We ran PBE on MgCdZnSe3 (No. 156) and found that its electron effective mass is 0.11 electron masses.
We ran PBE+D3(BJ) on AuBr (P42/ncm) and found that its electron effective mass is 0.68 electron masses.
When TaVO5 (No. 11) (uniaxial strain ε = -2% along [100]) is calculated with PBEsol (remark: doubtful), the electron effective mass is 4.06 electron masses.
We ran PBE on KLuS2 (No. 166) (pressure: 1 GPa) and found that its electron effective mass is 0.52 electron masses.
When KNaNb2O6 (R3m) is calculated with PBE (remark: doubtful), the electron effective mass is 0.85 electron masses.
When Ba2ZrSnO6 (No. 123) is calculated with PBE, the electron effective mass is 0.28 electron masses.
We ran PBE on nordenskiöldine (CaB2SnO6) (pressure: 12 GPa) and found that its electron effective mass is 0.75 electron masses.
We ran r2SCAN+rVV10 on WMo3SeTe7 (No. 156) (+1.5% biaxial strain parallel to (0001), zero out-of-plane strain) and found that its electron effective mass is 0.46 electron masses.
We ran PBE on KLiNb2O6 (No. 160) (+1.6% biaxial strain parallel to (0001), zero out-of-plane strain) and found that its electron effective mass is 1.75 electron masses.
When a 2D sheet of MoSSe is calculated with rSCAN, the electron effective mass is 0.48 electron masses.
When HfZrGe2O8 (No. 47) ((001) biaxial strain, ε = +2%) is calculated with PBE, the electron effective mass is 0.23 electron masses.
When buetschliite (K2CaC2O6) ((0001) biaxial strain, ε = +1.5%) is calculated with mBJ (remark: doubtful), the electron effective mass is 1.28 electron masses.
We ran PBE on willemite-II Si3N4 (uniaxial strain ε = +1.2% along [111]) (remark: doubtful) and found that its electron effective mass is 0.78 electron masses. Experimentally, Si3N4 (amorphous) has an electron mass of 0.5 m_e (film, approximate value).
When La2BAlO6 (No. 123) is calculated with PBEsol, the electron effective mass is 0.48 electron masses.
We ran PBEsol on CuBiO2 (No. 71) ((010) biaxial strain, ε = -2.25%) and found that its electron effective mass is 0.35 electron masses.
When ScSbSe2Te (No. 160) (uniaxial strain ε = +1.5% along [1-100]) is calculated with r2SCAN+rVV10, the electron effective mass is 0.71 electron masses.
When W2Mo2SSe7 (No. 8) ((100) biaxial strain, ε = +1.5%) is calculated with GFN1-xTB (tight binding), the electron effective mass is 0.99 electron masses.
We ran PBEsol on Ag2TaNbO6 (No. 148) and found that its electron effective mass is 0.44 electron masses.
We ran PBEsol on Tl3AsSe2S (No. 8) ((001) biaxial strain, ε = +2.25%) (remark: doubtful: the gap is so narrow that the bands may be inverted) and found that its electron effective mass is 0.27 electron masses.
We ran PBE on ordered Sn0.5Ge0.5O2 (No. 113) and found that its electron effective mass is 0.17 electron masses.
When Li2TaNbO6 (No. 148) (uniaxial strain ε = -1.2% along [0001]) is calculated with PBEsol, the electron effective mass is 0.61 electron masses.
We ran PBEsol on GeSiN2O (No. 4) (+2.25% biaxial strain parallel to (100), zero out-of-plane strain) and found that its electron effective mass is 0.40 electron masses.
When ZrSn3S8 (No. 166) is calculated with PBEsol, the electron effective mass is 0.43 electron masses.
We ran WC on YSc3In2N6 (No. 8) (uniaxial strain ε = -2.25% along [100]) and found that its electron effective mass is 0.36 electron masses.